First-principles data

Crystal; Space group; System; Theory; Transverse speed of sound in a polycrystal [km/s]; Elastic Debye temperature [K]; observed
LaCoSiP; P4/nmm; on the lattice of LaIrSiP; r²SCAN; 2.898; 351.4; -
niobium diselenide; Pa-3; -; HSE06+D3(BJ); 2.340; 286.5; NbSe2 (P63/mmc): Debye temperature 210 K
GaAl4P2As3; I-4m2; -; SG4; 3.421; 406.6; -
O₃SrZn₂; Immm; -; PBEsol; 3.079; 444.5; -
AlCo₄Mn₃; Cmmm; Cmmm-type order, 42% pairs of dissimilar atoms; PET-OMat-S (machine-learned potential); 3.501; 515.4; -
Ag₂Mn₃; I4/mmm; -; r²SCAN; 2.153; 283.0; -
AgCdCsSe₂; I-4m2; -; PBEsol; 1.492; 163.9; -
Cd₂GeSe₄; Aem2; -; PET-OMAD-S (machine-learned potential); 1.668; 187.5; -
CaMg2S3; C2/m; -; PET-OMAD-S (machine-learned potential); 4.065; 502.4; -
Al₈As₃P₅; Amm2; using the Al₈P₅Sb₃ cell parameters; HSE06; 4.179; 478.6; -
Cu₃Ta; Pmmn; -; PBEsol; 2.368; 337.7; -